{"compound": "Ni₂CoTaO₆", "space_group": "R3", "method": "r2SCAN meta-GGA", "spin polarisation of the electronic states near the Fermi level [%]": -96.63, "maximum spin magnetic moment on a single atom [μ_B]": 2.880}
{"compound": "Rb₂CuNiCl₆", "space_group": "P-3m1", "system": "(0001)-plane biaxial strain: -1%", "method": "MGGAC", "spin polarisation of the electronic states near the Fermi level [%]": -100, "maximum spin magnetic moment on a single atom [μ_B]": 1.649}
{"compound": "Mn₂CoS₂O₄", "space_group": "Cm", "method": "r²SCAN+rVV10", "remark": "doubtful", "spin polarisation of the electronic states near the Fermi level [%]": -40.23}
{"compound": "Mn6NiBi2", "space_group": "P-62m", "system": "-1% biaxial strain in the (10-10) plane", "method": "DFT (PBEsol)", "remark": "doubtful", "spin polarisation of the electronic states near the Fermi level [%]": 20.73}
{"compound": "Y₂TiAu₆", "space_group": "P6/mmm", "method": "HSE06 hybrid DFT", "spin polarisation of the electronic states near the Fermi level [%]": -7.08, "maximum spin magnetic moment on a single atom [μ_B]": 1.435}
{"compound": "Fe₄PtPd", "space_group": "F-43m", "system": "parallel spins", "method": "DFT (PBEsol)", "remark": "doubtful", "spin polarisation of the electronic states near the Fermi level [%]": 2.98}
{"compound": "Sr₂IrInO₆", "space_group": "C2/m", "method": "DFT (PBEsol)", "remark": "doubtful", "spin polarisation of the electronic states near the Fermi level [%]": -74.48}
{"compound": "CeCoSi", "space_group": "P4/nmm", "system": "+1.5% uniaxial strain along [001]", "method": "DFT (PBEsol)", "spin polarisation of the electronic states near the Fermi level [%]": 76.67, "maximum spin magnetic moment on a single atom [μ_B]": 0.650, "strain energy [meV/atom]": 0.652, "longitudinal stress in uniaxial tension (+) or compression (−) [GPa]": 0.966}